When Ca3GeTe4 [Pmn21] is calculated with r²SCAN+rVV10, the mean Bader basin volume V_Bader of Ca is 14.7 Å³, the mean Bader basin volume V_Bader of Ge is 22.4 Å³ and the mean Bader basin volume V_Bader of Te is 46.0 Å³. When HfAg3F8 [Pm-3m] is calculated with DFT-r2SCAN, the mean Bader basin volume V_Bader of Ag is 17.0 Å³, the mean Bader basin volume V_Bader of Hf is 9.6 Å³ and the mean Bader basin volume V_Bader of F is 12.5 Å³.